First-principles data

r²SCAN run on tetragonal CsFe6Co14Ga10 (P-4m2, #115) (remark: the magnetic order is undecided) finished: largest local moment = 2.98 Bohr magnetons, saturation magnetisation μ_0M_s = 0.94 T, modulus of the electron spin polarization P(EF) = 11 %, energy change from FM to the most stable non-FM ordering = -1 meV per magnetic atom
r2SCAN+rVV10 run on monoclinic LiGdGe30Te24Se8 (Cm, #8) (remark: the magnetic order is undecided) finished: largest local moment = 7.04 Bohr magnetons
r²SCAN run on hexagonal Y4MgI (P-6m2, #187) finished: largest local moment = 0.13 Bohr magnetons, saturation magnetisation μ_0M_s = 0.04 T, modulus of the electron spin polarization P(EF) = 9 %, energy change from FM to the most stable non-FM ordering = 25 meV per magnetic atom
r²SCAN run on MgZr6O12 (R-3) finished: largest local moment = 0.12 Bohr magnetons, saturation magnetisation μ_0M_s = 0.10 T, modulus of the electron spin polarization P(EF) = 59 %, energy change from FM to the most stable non-FM ordering = 7 meV per magnetic atom